DFT results

At the AM05 level, Sr8Si3GeO16 (P1, No. 1) (remark: doubtful: it includes the strain energy of another functional's geometry) shows an energy of mixing from Sr2SiO4 and Sr2GeO4 in the P21/c structure of 3.606 meV/atom.